According to transition-state theory on r²SCAN+rVV10, the reaction O-H* + Hf(NMe2)4 → O-Hf(NMe2)3* + HNMe2 (Hf(NMe2)4 = tetrakis(dimethylamido)hafnium) at a full inhibitor layer of 3-hexyne (bound by hexyne + H* → C6H11*; 2.8 per nm²), less one molecule per cell, on wurtzite-type CoO(0001) surface with a bridging OH coverage of 5.7 nm⁻² (model of the native oxide of Co) (1.40 nm² periodic slab, gas held at 10 Pa) (remark: not checked against measurements; from a constrained structure, not a true saddle; the top may be a constrained point on the way into the layer; with estimated vibrations) has a Arrhenius activation energy of the reaction from the adsorbed state (250 °C) of 0.55 eV, a log10 of the prefactor of the reaction from the adsorbed state in s⁻¹ (250 °C) of 12.1, a log10 of the rate constant of the reaction from the adsorbed state in s⁻¹ (250 °C) of 6.8, a log10 of the reverse rate constant in s⁻¹ (250 °C) of 2.1 and a log10 of the reaction probability per collision (250 °C) of -4.3.
At the transition-state theory on rev-vdW-DF2//r²SCAN+rVV10 level, H2O adsorbed on a full inhibitor layer of butylphosphonic acid (bound by BuPO3H2 → PC4H10O3* + ½ H2; 5.6 per nm²) on bare TiN(100) (1.78 nm² cell) (remark: r2SCAN+rVV10 missed its lab check on layers' densities and losses; its electronic state is in doubt) shows a log10 of the rate constant of molecular desorption in s⁻¹ (350 °C) of 13.1 and a log10 of the rate constant of molecular desorption in s⁻¹ (450 °C) of 13.1.
According to RPBE//r²SCAN+rVV10, the reaction EtOH → OEt* + H* (by O-H scission, on the surface's metal atoms; EtOH = ethanol) on bare cubic TaN(100), distorted (1.54 nm² cell) (remark: r2SCAN+rVV10 missed its lab check on barriers; a structure isn't fully relaxed; its electronic state is in doubt; the ideal slab's distortion is peculiar to this cell) has an activation barrier (from the adsorbed state) of 0.83 eV and a transition-state energy (relative to the separated reactants) of 0.53 eV.
According to transition-state theory on r²SCAN+rVV10 (no better than guessing on published processes), the initial uptake of diethylzinc with no inhibitor on bare Mo(110) as against amorphous HfO2 with 6.7 × 10¹⁴ OH/cm² (precursor gas at 10 Pa) (remark: this method missed its lab check on sticking probabilities; first steps on ideal surfaces, not a film's selectivity; one patch of a glass that a learned potential made; this approach missed its lab check on selectivity; uptake on Mo(110) may be too high) has a log10 of the uptake rate on Mo(110) over that on HfO2 (150 °C) of 0.2, a log10 of the uptake rate on Mo(110) over that on HfO2 (250 °C) of 0.8 and a log10 of the uptake rate on Mo(110) over that on HfO2 (350 °C) of 1.5.
At the rev-vdW-DF2//r²SCAN+rVV10 level, the reaction MoF6 → MoF5* + F* (opening one of the surface's Si-Ge bonds) on Si0.5Ge0.5(100)-(2×1):H (1 H per dimer atom) (surface cell area 1.22 nm²) (remark: not checked against measurements; one random arrangement of the alloy) shows a reaction energy (from the separated reactants to the adsorbed products) of -0.44 eV.
According to transition-state theory on rev-vdW-DF2//r²SCAN+rVV10, the reaction MoF6 → MoF5* + F* at a full inhibitor layer of butanal (bound by butanal → C4H7O* + ½ H2; 5.9 per nm²), less one molecule per cell, on bare Mo(110) slab (1.54 nm² periodic slab, gas held at 10 Pa) (remark: not checked against measurements; from a constrained structure, not a true saddle; other bonds change too; the adsorbed precursor is ionized, so this holds only at about one per cell; the inhibitors move aside, over an unknown barrier; the product can fall back, so it assumes a further step that takes 1 s; the top may be a constrained point on the way into the layer; with estimated vibrations) has a log10 of the net rate per site in s⁻¹, ignoring competing reactions (250 °C) of 0.7, a log10 of the net rate per site in s⁻¹, ignoring competing reactions (400 °C) of -1.3 and a log10 of the net rate per site in s⁻¹, ignoring competing reactions (550 °C) of -3.3.
At the transition-state theory on r²SCAN+rVV10 level, the reaction O-H* + Ru(tmm)(CO)3 → O-Ru(CO)3(tmm·H)* (Ru(tmm)(CO)3 = tricarbonyl(trimethylenemethane)ruthenium) at a full inhibitor layer of (dimethylamino)dimethyl(3,3,3-trifluoropropyl)silane (bound by SiMe2(C2H4CF3)(NMe2) + H* → SiC5H10F3* + C2H7N; 2.1 per nm²), less one molecule per cell, on amorphous SiO2 surface bearing 4.1 OH groups per nm² (1.45 nm² periodic slab, gas held at 10 Pa) (remark: not checked against measurements; one patch of a glass that a learned potential made; the slab has a lower form; with estimated vibrations) shows a Arrhenius activation energy of the reaction from the adsorbed state (250 °C) of 1.22 eV, a log10 of the prefactor of the reaction from the adsorbed state in s⁻¹ (250 °C) of 12.2, a log10 of the rate constant of the reaction from the adsorbed state in s⁻¹ (250 °C) of 0.4, a log10 of the reverse rate constant in s⁻¹ (250 °C) of 1.1 and a log10 of the forward rate per site in s⁻¹, ignoring the reverse reaction (250 °C) of -7.7.
According to transition-state theory on optB88-vdW//r²SCAN+rVV10, the reaction Hf(NMe2)4 → Hf(NMe2)3* + NMe2* (Hf(NMe2)4 = tetrakis(dimethylamido)hafnium) at a full inhibitor layer of aniline (bound by aniline → C6H6N* + ½ H2; 3.5 per nm²), less one molecule per cell, on (110)-oriented W with a (2×1) superstructure of O in threefold hollows (one O per two surface W atoms) (1.70 nm² periodic slab, gas held at 10 Pa) (remark: not checked against measurements; from a constrained structure, not a true saddle; with estimated vibrations) has a log10 of the rate constant of the reaction from the adsorbed state in s⁻¹ (250 °C) of -5.1.
According to transition-state theory on r²SCAN+rVV10, the reaction Hf(NMe2)4 → Hf(NMe2)3* + NMe2* (Hf(NMe2)4 = tetrakis(dimethylamido)hafnium) at a full inhibitor layer of (dimethylamino)trimethylsilane (bound by SiMe3(NMe2) + H* → SiC3H9* + C2H7N; 3.1 per nm²) on hydroxylated monoclinic HfO2(-111), with 2.3 terminal OH and 2.3 bridging OH per nm² (1.31 nm² cell, gas at 10 Pa) (remark: not checked against measurements; from a constrained structure, not a true saddle; the final products' energy is unknown; with estimated vibrations) has a log10 of the net rate per site in s⁻¹, ignoring competing reactions (150 °C) of -55.6, a log10 of the net rate per site in s⁻¹, ignoring competing reactions (250 °C) of -46.7 and a log10 of the net rate per site in s⁻¹, ignoring competing reactions (350 °C) of -40.6.
At the r²SCAN+rVV10 level, MoF6 adsorbed on Cl/NH-terminated β-Si3N4(0001) (6.0 Cl nm⁻², 6.0 NH nm⁻²) (surface cell area 1.50 nm²) shows a shortest distance from the molecule's F to the surface's Cl of 3.14 Å and a net Bader charge of the adsorbed molecule of -0.03 e.
According to transition-state theory on r²SCAN+rVV10, the reaction Si-H* + MoO2Cl2 → Si-(MoO2Cl2·H)* on (NH2 + H)/Si(100)-(2×1) (1 NH2 and 1 H per dimer, all NH2 on the same side of the row) (1.18 nm² periodic slab, gas held at 10 Pa) (remark: this method missed its lab check on sticking probabilities; an approximate top, which may be no true saddle; the product can fall back, so it assumes a further step that takes 1 s) has a log10 of the net rate per site in s⁻¹, ignoring competing reactions (150 °C) of -0.3, a log10 of the net rate per site in s⁻¹, ignoring competing reactions (250 °C) of -2.9, a log10 of the net rate per site in s⁻¹, ignoring competing reactions (350 °C) of -4.8 and a log10 of the net rate per site in s⁻¹, ignoring competing reactions (450 °C) of -6.2.
According to transition-state theory on rev-vdW-DF2//r²SCAN+rVV10, the reaction Ru(EtCp)2 → Ru(EtCp)* + EtCp* (Ru(EtCp)2 = bis(ethylcyclopentadienyl)ruthenium) at a full inhibitor layer of (dimethylamino)trimethylsilane (bound by SiMe3(NMe2) → SiC5H14N* + ½ H2; 1.9 per nm²), less one molecule per cell, on bare Ir(111) slab (1.59 nm² periodic slab, gas held at 10 Pa) (remark: not checked against measurements; from a constrained structure, not a true saddle; the product can fall back, so it assumes a further step that takes 1 s; with estimated vibrations) has a log10 of the net rate per site in s⁻¹, ignoring competing reactions (150 °C) of 3.0, a log10 of the net rate per site in s⁻¹, ignoring competing reactions (250 °C) of -0.4 and a log10 of the net rate per site in s⁻¹, ignoring competing reactions (350 °C) of -2.6.
According to transition-state theory on optB88-vdW//r²SCAN+rVV10, the reaction C2H5O* + H2 → EtOH + H* at a full inhibitor layer of ethanol (bound by EtOH + OH* → C2H5O* + H2O; 3.4 per nm²) on native oxide of tungsten, modeled as amorphous WO3 with 4.1 OH per nm² (1.46 nm² periodic slab, gas held at 10 Pa) (remark: r2SCAN+rVV10 missed its lab check on layers' densities and losses; one patch of a glass that a learned potential made; the loss may only thin the layer) has a log10 of the net rate per site in s⁻¹, ignoring competing reactions (150 °C) of -21.1, a log10 of the net rate per site in s⁻¹, ignoring competing reactions (250 °C) of -16.6, a log10 of the net rate per site in s⁻¹, ignoring competing reactions (350 °C) of -13.5 and a log10 of the net rate per site in s⁻¹, ignoring competing reactions (450 °C) of -11.3.
At the transition-state theory on ωB97M-V//r²SCAN+rVV10 level, the reaction Hf(OtBu)4 → Hf(OtBu)3* + OtBu* (Hf(OtBu)4 = tetrakis(tert-butoxo)hafnium) on amorphous Al2O3 slab terminated by 7.2 F per nm² (2.22 nm² periodic slab, gas held at 10 Pa) (remark: r2SCAN+rVV10 missed its lab check on sticking probabilities; a higher saddle may lie on the way; an unconfirmed saddle; includes a rearrangement of the surface; one patch of a glass that a learned potential made; the slab has a lower form; with estimated vibrations) shows a log10 of the net rate per site in s⁻¹, ignoring competing reactions (150 °C) of 4.1, a log10 of the net rate per site in s⁻¹, ignoring competing reactions (250 °C) of 4.0, a log10 of the net rate per site in s⁻¹, ignoring competing reactions (350 °C) of 4.0 and a log10 of the net rate per site in s⁻¹, ignoring competing reactions (450 °C) of 4.0.
According to r²SCAN+rVV10, HfCl4 adsorbed on a full inhibitor layer of phenol (bound by phenol → C6H5O* + ½ H2; 4.7 per nm²) on bare Cu(111) slab (surface cell area 1.48 nm²) has a shortest distance from the molecule's Cl to an inhibitor's H of 2.99 Å, a height of the precursor's Hf above the undisturbed layer's top heavy atom of 3.4 Å and a net Bader charge of the adsorbed molecule of 0.01 e.
According to transition-state theory on rev-vdW-DF2//r²SCAN+rVV10, MoO2Cl2 adsorbed on a full inhibitor layer of pyridine (bound by pyridine → C5H4N* + ½ H2; 4.2 per nm²), less one molecule per cell, on bare Pt(111) (1.67 nm² cell, gas at 10 Pa) (remark: not checked against measurements; with estimated vibrations) has a log10 of the equilibrium fractional coverage by the intact molecule, ignoring reactions (400 °C) of -4.8.
At the transition-state theory on r²SCAN+rVV10 level, the reaction Ru(EtCp)2 → C14H17Ru* + H* (by C-H scission; Ru(EtCp)2 = bis(ethylcyclopentadienyl)ruthenium) at a full inhibitor layer of phenol (bound by phenol → C6H5O* + ½ H2; 2.5 per nm²) on bare Ru(0001) slab (1.57 nm² periodic slab, gas held at 10 Pa) (remark: not checked against measurements; assumes that the H is carried off; the inhibitors move aside, over an unknown barrier; with estimated vibrations) shows a log10 of the net rate per site in s⁻¹, ignoring competing reactions (150 °C) of -19.4, a log10 of the net rate per site in s⁻¹, ignoring competing reactions (250 °C) of -16.0 and a log10 of the net rate per site in s⁻¹, ignoring competing reactions (350 °C) of -13.6.
According to transition-state theory on r²SCAN+rVV10 (no better than guessing on published processes), the initial uptake of (cyclopentadienyl)trimethoxohafnium with no inhibitor on bare cubic TaN(100), distorted versus amorphous SiO2 with 4.1 OH per nm² (precursor gas at 10 Pa) (remark: this method missed its lab check on sticking probabilities; first steps on ideal surfaces, not a film's selectivity; one patch of a glass that a learned potential made; the slab has a lower form; this approach missed its lab check on selectivity; uptake on TaN(100) may be too high) has a log10 of the uptake rate on TaN(100) over that on SiO2 (150 °C) of 0.0, a log10 of the uptake rate on TaN(100) over that on SiO2 (250 °C) of 0.0 and a log10 of the uptake rate on TaN(100) over that on SiO2 (350 °C) of 0.6.
At the optB88-vdW//r²SCAN+rVV10 level, the reaction MoOF3* + H2 → MoHF3(OH)* on amorphous Ta2O5 with 4.7 OH per nm², carrying the product of O-H* + MoOF4 → O-MoOF3* + HF (surface cell area 1.27 nm²) (remark: not checked against measurements; one patch of a glass that a learned potential made; the precursor's own reaction is doubtful; the slab has a lower form) shows an activation barrier (from the adsorbed state) of 2.34 eV, a transition-state energy (relative to the separated reactants) of 2.24 eV and a reaction energy (from the separated reactants to the adsorbed products) of 1.17 eV.
At the transition-state theory on ωB97M-V//r²SCAN+rVV10 level, the reaction N-H* + Ru(EtCp)2 → N-Ru(EtCp)* + EtCpH (Ru(EtCp)2 = bis(ethylcyclopentadienyl)ruthenium) at a full inhibitor layer of (dimethylamino)trimethylsilane (bound by SiMe3(NMe2) + H* → SiC3H9* + C2H7N; 2.5 per nm²) on a-Si2N2O with NH2, OH and NH surface densities of 1.7, 3.4 and 3.4 nm⁻² (1.18 nm² periodic slab, gas held at 10 Pa) (remark: not checked against measurements; a higher saddle may lie on the way; from a constrained structure, not a true saddle; its edge-sharing tetrahedra may be unusually reactive; one patch of a glass that a learned potential made; the slab has a lower form; with estimated vibrations) shows a Arrhenius activation energy of the reaction from the adsorbed state (250 °C) of 3.49 eV, a log10 of the rate constant of the reaction from the adsorbed state in s⁻¹ (250 °C) of -20.8, a log10 of the reverse rate constant in s⁻¹ (250 °C) of 11.0 and a log10 of the reaction probability per collision (250 °C) of -32.6.
According to transition-state theory on rev-vdW-DF2//r²SCAN+rVV10, the reaction O-H* + Hf(NEtMe)4 → O-Hf(NEtMe)3* + HNEtMe (Hf(NEtMe)4 = tetrakis(ethylmethylamido)hafnium) on amorphous InGaZnO4 with 6.9 OH per nm² (2.33 nm² cell, gas at 10 Pa) (remark: this method missed its lab check on sticking probabilities; includes a rearrangement of the surface; one patch of a glass that a learned potential made; other bonds change too; the adsorbed molecule has a nearly broken bond; the slab has a lower form) has a Arrhenius activation energy of the reaction from the adsorbed state (250 °C) of 0.01 eV and a log10 of the rate constant of the reaction from the adsorbed state in s⁻¹ (250 °C) of 12.7.
According to transition-state theory on r²SCAN+rVV10, the reaction C6H6N* + H2O → aniline + OH* at a full inhibitor layer of aniline (bound by aniline + OH* → C6H6N* + H2O; 3.8 per nm²) on disordered RuO2 layer on Ru(0001), with 3.8 OH per nm² (a model of ruthenium's native oxide) (1.57 nm² periodic slab, gas held at 10 Pa) (remark: this method missed its lab check on layers' densities and losses; a higher saddle may lie on the way; an upper limit; its electronic state is in doubt; one patch of a glass that a learned potential made) has a log10 of the net rate per site in s⁻¹, ignoring competing reactions (150 °C) of -4.4, a log10 of the net rate per site in s⁻¹, ignoring competing reactions (250 °C) of -1.0, a log10 of the net rate per site in s⁻¹, ignoring competing reactions (350 °C) of 0.1 and a log10 of the net rate per site in s⁻¹, ignoring competing reactions (450 °C) of 0.5.
According to optB88-vdW//r²SCAN+rVV10, the reaction O-H* + MoCl5 → O-MoCl4* + HCl at a full inhibitor layer of (dimethylamino)trimethylsilane (bound by SiMe3(NMe2) + H* → SiC3H9* + C2H7N; 2.7 per nm²) on amorphous MoO3, OH coverage 4.1 nm⁻² (native MoOx model) (surface cell area 1.46 nm²) (remark: not checked against measurements; a surface atom is drawn up, over an unknown barrier; from a constrained structure, not a true saddle; may be too low, as electrons probably enter the slab's coarsely sampled conduction band; one patch of a glass that a learned potential made; the true top may be higher) has a transition-state energy (relative to the separated reactants) of -0.46 eV, an activation barrier (from the adsorbed state) of 0.40 eV and a shift of the transition-state energy by the inhibitor (inhibited less uninhibited surface, each at its best site) of -0.02 eV.
At the transition-state theory on r²SCAN+rVV10 level, tetrakis(dimethylamido)hafnium adsorbed on a full inhibitor layer of aniline (bound by aniline + OH* → C6H6N* + H2O; 4.9 per nm²) on hydroxylated wurtzite ZnO(0001) (5.6 bridging OH/nm²) (surface cell area 1.44 nm²) (remark: not checked against measurements; the polar slab has an unscreened field; with estimated vibrations) shows a log10 of the rate constant of molecular desorption in s⁻¹ (150 °C) of 12.2.
At the transition-state theory on optB88-vdW//r²SCAN+rVV10 (no better than guessing on published processes) level, the initial uptake of (benzene)(1,3-cyclohexadiene)ruthenium with no inhibitor on pristine Cu(111) against a methylated amorphous SiO2 model of SiOCH bearing 2.8 Si-CH3 and 1.4 OH groups per nm² (precursor gas at 10 Pa) (remark: r2SCAN+rVV10 missed its lab check on sticking probabilities; first steps on ideal surfaces, not a film's selectivity; one patch of a glass that a learned potential made; the limits are for a further step that takes 1 s or no time; the slab may have a lower form; this approach missed its lab check on selectivity; uptake on Cu(111) may be too high; uptake on SiOCH may be too low) shows a lower limit of log10 of the uptake rate on Cu(111) over that on SiOCH (150 °C) of 1.2, a lower limit of log10 of the uptake rate on Cu(111) over that on SiOCH (250 °C) of 1.3, a lower limit of log10 of the uptake rate on Cu(111) over that on SiOCH (350 °C) of 1.5, a upper limit of log10 of the uptake rate on Cu(111) over that on SiOCH (150 °C) of 4.0, a upper limit of log10 of the uptake rate on Cu(111) over that on SiOCH (250 °C) of 6.1 and a upper limit of log10 of the uptake rate on Cu(111) over that on SiOCH (350 °C) of 7.6.